Simulation summary

1. LaGaBi2 [P4/mmm, No. 123]: r2SCAN+rVV10 nearest neighbours (Ga–Bi) 3.40 Å, nearest neighbours (La–Bi) 3.40 Å
2. C14H15ClO2S [P-1]: r2SCAN+rVV10 elastic constant (C11) 20.7 GPa, elastic constant (C12) 8.8 GPa, elastic constant (C13) 10.9 GPa, elastic constant (C22) 30.0 GPa, elastic constant (C23) 7.6 GPa, elastic constant (C33) 18.3 GPa
3. Ti2Bi [I4/mmm, No. 139]: DFT-r2SCAN largest spin moment within a sphere 1.38 μB
4. Mo15Se19 [P63/m]: DFT-r2SCAN elastic constant (C11) 46.6 GPa, elastic constant (C12) 24.4 GPa, elastic constant (C13) 27.3 GPa, elastic constant (C33) 90.5 GPa, elastic constant (C44) 26.5 GPa